* w-aluminium nitride, complex formed by an yttrium dopant on an aluminum site and a zirconium dopant on an aluminum site (Y_Al–Zr_Al), charge 0, spin 1/2, about Cs symmetry, nucleus: Al with 4 N at 1.84 to 1.90 Å, 5.59 Å from the atom with the most spin, mean of 2 alike: PBEsol on HSE06 geometries quadrupole coupling constant CQ(²⁷Al) 3.30 MHz, Voronoi spin population of the atom 0.001 electrons
* phosphorus on Si sites in the tetragonal MoSi2(110) / N-terminated TiN(111) coincidence interface, one solute per 0.71 nm² of interface, lattice-matched at 4:9 surface cells with a 0.1° twist, mismatch strain of 0.9% and 0.6% taken up by TiN: RPBE (remark: not checked against measurements; an idealized interface, with no sites tried inside the TiN) segregation energy at the most stable site, relative to a substitutional site in bulk MoSi2 (negative = favorable segregation) -0.51 eV
* Al(N(CH3)2)(dmap) adsorbed on Al-terminated Ni2Al3(10-11), dmap: 1-dimethylamino-2-propoxide: rev-vdW-DF2 (remark: this method missed its lab check) E_f [Al(s)/CH4(g)/H2O(g)/NH3(g)/H2(g) references] 2.45 eV
* InP (F-43m) with Sc replacing 3.12% of the In atoms (6.1×10²⁰ cm⁻³), periodic doping, neutral charge state, lattice vectors held at pristine r2SCAN+rVV10 values, SOC off: TASK on r2SCAN geometries (remark: not checked against measurements) no. of free carriers per dopant (host conduction or valence band) 0.00
* amorphous In-Ga-O with In:Ga = 1:5, Ga atom (neighbours O at 1.86, 1.89, 1.91, 2.03 and 2.08 Å; nearest metal Ga at 3.03 Å; 2.99 Å from the defect) at an O vacancy (charge +2; the missing O was bonded to 3 Ga; nearest metals Ga at 1.9 Å, Ga at 2.2 Å, Ga at 2.8 Å, Ga at 3.0 Å and Ga at 3.3 Å): LAK on r2SCAN geometries (remark: such values missed their lab check; a learned potential made the glass; includes a lasting rearrangement of the glass) NQCC C_Q for Ga-71 -21.4 MHz, EFG asymmetry parameter η 0.46
* monoclinic hafnium dioxide (P2_1/c), complex formed by a tungsten dopant on a hafnium site and a zirconium dopant on a hafnium site (W_Hf–Zr_Hf), +1 charge state, S = 1/2, symmetry close to C1: HSE net spin magnetization summed over all Hf sites 0.03 electrons, net spin magnetization summed over all O sites 0.20 electrons, net spin magnetization summed over all W sites 0.76 electrons, net spin magnetization summed over all Zr sites 0.00 electrons
* indium gallium zinc oxide (P2/m), complex formed by zinc on the gallium site and the gallium vacancy (Zn_Ga–V_Ga), ordered cations, spin moment of 1 μB in the -1 charge state and 0 μB in the -2 charge state: DD-r2SCAN (remark: one charge is never the lowest (negative U); the spin is unsure; the pair isn't bound at some charges; one vibration describes it poorly; such values missed their lab check) Huang–Rhys factor for lattice relaxation after the charge-state change -2 → -1, evaluated in charge state -1 78, effective phonon energy ħΩ in charge state -1, along the -1/-2 configuration coordinate 19 meV, Huang–Rhys factor for lattice relaxation after the charge-state change -1 → -2, evaluated in charge state -2 80, effective phonon energy ħΩ in charge state -2, along the -1/-2 configuration coordinate 18 meV, spectral width of the emission at T = 0 K (h⁺ capture, initial q = -2) 0.44 eV
* gaseous V(OMe)2, name: dimethoxovanadium: binary-encounter-Bethe (BEB) theory on G0W0 levels//ωB97X-D3(BJ) (remark: not checked against measurements) total electron ionization (EI) cross-section maximum 14.4 Å², electron kinetic energy at the ionisation cross-section peak (E_peak) 82 eV
* CaF2 (Fm-3m), O on F's site, net spin 0 μB at charge +1 and 1 μB at charge 0: r²SCAN (remark: from an extrapolated curve; such values missed their lab check) E_rel (q = +1, from the q = 0 geometry) 3.09 eV
* θ-CuAl2 with Ta substituted on Cu sites at the (112)[1-10] symmetric tilt grain boundary, solute on the Cu site 1.6 Å away from the interface plane, boundary area of 0.83 nm² per solute atom: r²SCAN (remark: not checked against measurements) segregation energy from substitutional solution in the CuAl2 bulk (negative when the solute is bound) -0.71 eV
* amorphous In-Ga-O with In:Ga = 2:1, Ga atom (bonded to 4 O at 1.81 to 1.86 Å), undefected host, quenched structure no. 5: LAK on r2SCAN geometries (remark: such values missed their lab check; a learned potential made the glass) NQCC C_Q for Ga-71 18.1 MHz
* amorphous Ga-Zn-O with Ga:Zn = 1:2, Zn atom (bonded to 4 O; 3.86 Å from the defect) at an O vacancy holding one H (charge -1; as H on metal; the missing O was bonded to 2 Ga and 1 Zn; nearest metals Zn at 1.8 Å, Ga at 1.9 Å, Ga at 2.1 Å, Zn at 2.7 Å and Ga at 3.4 Å): r²SCAN (remark: such values missed their lab check; a learned potential made the glass; metals trap two of the electrons, and in HSE06 such forms are almost never as stable as charge +1) C_Q (e²qQ/h) of ⁶⁷Zn 18.2 MHz, EFG asymmetry parameter η 0.09
* single interstitial Co atom in a-SrTiO3, charge +1, Fermi level at the gap centre, ⟨lowest-energy site⟩ averaged over the simulation cells: r²SCAN (remark: not checked against measurements; a learned potential made the glass) solution energy with respect to elemental bulk Co 0.52 eV, solution energy relative to a free Co atom -4.10 eV
* adsorbate-free Ir(111), band of the antisymmetric Si-F stretch of F bonded to Si (the higher in wavenumber of 2 such; one mode per cell) at the reacting site before the step F* + SiF3* → SiF4 (earlier: SiF4 dissociates at its bond to F), supercell cross-section 1.0 nm²: GGA-PBEsol (remark: such values missed their lab check in r2SCAN+rVV10) harmonic vibrational wavenumber ν̃ 909 cm^-1
* gas-phase CH4 activation by Mo(CH2CHCHCH2)2 through oxidative addition to yield MoH(CH2CHCHCH2)2(CH3): PW6B95-D3(BJ)//ωB97X-D3(BJ) (remark: the same calculation in ωB97M-V missed its lab check on activation energies; one step's saddle wasn't found in DFT) TS enthalpy at 298 K relative to separated reactants (singlet pathway, step 2 of 2) 13.3 kJ mol⁻¹
* amorphous SiO2 with 4.1 OH per nm², band of the Si-O stretch of O bonded to Hf and Si (mixed with the Si-O stretch of OH bonded to Si; one mode per cell) at the reacting site before the step O-H* + O-Hf(C5H5)(NMe2)2* → (O)2Hf(C5H5)(NMe2)* + HNMe2 (earlier: HfCp(NMe2)3 binds at O-H and loses NMe2 as HNMe2), 1.5 nm² cell: GGA-PBEsol (remark: not checked against measurements; one small patch, and a learned potential made the glass) IR band intensity per simulation cell (electric field along the surface normal) 61 km/mol
* bare β-Ga2O3(010), Cl atom (bonded to 2 Ga of the surface) of reacted BCl3 (split into BCl2 (on Ga and O) and Cl (on Ga)), coverage 0.73 per nm²: r2SCAN ΔSCF on r2SCAN+rVV10 geometries (remark: not checked against measurements; the surface is metastable, as it has a lower form; other products may be lower) Cl 2p3/2 binding energy minus that of Cl bonded to B in gaseous BCl3 -1.69 eV, initial-state term of ΔEB(Cl 2p3/2) relative to Cl attached to B in BCl3 gas 0.13 eV, Cl 2p3/2 core-level shift minus its initial-state part, relative to Cl bonded to B in gas-phase BCl3 -1.82 eV
* perovskite-type BaTiO3 in which 1 Ba are replaced by La and 1 Ba by K, per 8 formula units, lowest-energy ordering found, stress-free Cm structure, pseudocubic setting with a ≤ b ≤ c, clamped single-domain response at 0 K: LDA (remark: the same calculation in r2SCAN+rVV10 missed its lab check; functionals disagree over twofold along one direction; the cell is polar, so this may be a frozen ferroelectric's response) orientationally averaged static dielectric constant 160, εs along a 173, total (electronic + ionic) dielectric constant along b 173, static permittivity parallel to the c axis 134
* cubic indium(III) phosphide (F-43m), complex formed by an oxygen dopant on a phosphorus site and a silicon dopant on an indium site (O_P–Si_In), charge +1, spin 1/2, about Cs symmetry, nucleus: In with 4 P at 2.55 to 2.58 Å, 4.17 Å from the atom with the most spin, mean of 2 alike: HSE (remark: this charge is never the stable one; the isotropic part lacks core polarization) A_iso(¹¹⁵In) 55.5 MHz, axial component of the ¹¹⁵In hyperfine tensor, (A∥ − a_iso)/2 3.58 MHz
* a single Ni adatom on monolayer 1T-ZrS2: GGA-PBEsol (remark: the same calculation in r2SCAN+rVV10 missed its lab check on metal adatoms) atomic adsorption energy with respect to the isolated atom (negative means binding) -5.524 eV
* a-InGaZnO (In:Ga:Zn = 5:1:3), O atom (bonded to 2 In and 2 Zn; 2.54 Å from the defect) at interstitial H (charge +1; as a hydroxyl; nearest metals Zn at 2.4 Å, Zn at 2.5 Å, Zn at 2.5 Å, In at 2.6 Å and In at 2.7 Å): HSE06 on r2SCAN geometries (remark: such values missed their lab check; a learned potential made the glass; the structure isn't a minimum in HSE06; includes a lasting rearrangement of the glass) nuclear quadrupole coupling constant C_Q of ¹⁷O 2.78 MHz
* rutile GeO2 (P42/mnm), Si on Ge's site next to a vacancy of O, charge +2, C2v symmetry, local vibrational mode: the only one, mainly a stretch of O-Si: r²SCAN (remark: its lab check passed, but had no case like this) change in harmonic wavenumber when the defect's silicon-28 atom is replaced by silicon-30 -4.4 cm^-1, ¹⁶O → ¹⁸O isotope shift of the harmonic frequency for an O atom 1.66 Å from the defect Si atom -35.3 cm^-1
* initially bare Si(100), with buckled dimers (p(2×2)), after adsorbing 10.2 S per nm², reaction H2S(g) → S(surface) + H2(g), 1.18 nm² cell: rev-vdW-DF2//r2SCAN+rVV10 (remark: r2SCAN+rVV10 missed its lab check on metals; a rebuilt layer, which a real surface needn't reach) ΔEr averaged over coverage from 0 to this value -1.40 eV
* baddeleyite (zirconium oxide), arsenic dopant on a zirconium site (As_Zr), overall spin moment 0 μB when the defect charge is +1, 1 μB when it is 0: HSE (remark: one charge is never the lowest (negative U); one vibration describes it poorly; the host also self-traps holes; such values missed their lab check) spectral width of the emission at T = 0 K (h⁺ capture, initial q = 0) 0.48 eV